Ga6Al2NAs7 [P3m1]
functional: DFT-PBEsol
theoretical density: 4.934 g/cm³
mean nearest-neighbour distance: 2.347 Å
lattice parameter along the a axis: 3.918 Å
lattice parameter c: 25.58 Å
⟨d⟩ from the N site to its 4 NNs: 2.198 Å